Simulation summary

We ran rSCAN on a sheet of HfZrSn2Se8 and found that its theoretical band gap Eg is 0.00 eV.

When a cadmium atom occupying an aluminum lattice site in Al1 Co4 Nb1 in F4̄3m, no. 216 (on 1 of 4 sublattice sites) is calculated with optB86b-vdW (remark: doubtful: it includes the strain energy of another functional's geometry), the substitution energy is 1.33 eV.

We ran DFT (PBEsol) on the (001) surface of Ti2W2C3 in C2/m (15.4 Å film) and found that its surface energy γ is 3.00 J/m².

When Ta3 V1(110) surface in Fm3̄m, no. 225 (9.1-Å-thick slab) is calculated with r2SCAN+rVV10, the work function is 4.96 eV.

When an iron atom occupying a cobalt lattice site (site 1 of 4) in Co8 Sc3 Sn1 in P3m1, no. 156 (on 1 of 24 sublattice sites) is calculated with DFT (PBEsol), the substitution energy is 0.11 eV.

When Ag1 Ca2 Cu1 La2 Pd2 in Cm, no. 8 is calculated with r2SCAN meta-GGA, the transverse wave speed cT in a polycrystalline solid is 1.766 km s⁻¹ and the elastic-constant Debye temperature TD is 201.1 K.

When the (10-10) surface of HfN in P63/mmc (8.1 Å film) is calculated with HISS (remark: doubtful), the density of electronic states g(E) within roughly 0.2 eV on either side of the Fermi level is 0.250 states/eV per atom.

When BeGaSiN3 in Cc is calculated with r2SCAN meta-GGA, the ρ is 4.425 g/cm³, the avg. NN distance rNN is 1.772 Å, the lattice constant a is 8.939 Å, the b lattice parameter is 5.158 Å, the c is 5.669 Å and the ∠(a, c) of the conventional cell is 121.3 °.

We ran MACE-MPA-0 (machine-learned potential) on C3 Ca3 Se1 in P6̄m2, no. 187 and found that its minimum optical phonon frequency ω_min at the Γ point (imaginary modes negative) is 102.5 cm⁻¹.

When Zn substituting for Tl in Tl2Fe3S4 in Ibam (12.5% Zn) is calculated with DFT-LDA, the density of electronic states g(E) within roughly 0.4 eV on either side of the Fermi level is 0.729 states/eV per atom.

We ran PET-OMAD-S (machine-learned potential) on Ag1 Au1 Sn8 in P2/c, no. 13 and found that its volume is 24.8 Å^3/atom.

We ran HSE06 hybrid DFT on a gold atom occupying a palladium lattice site in L21 ScPd₂In (on 1 of 16 sublattice sites) and found that its substitution energy is 0.69 eV.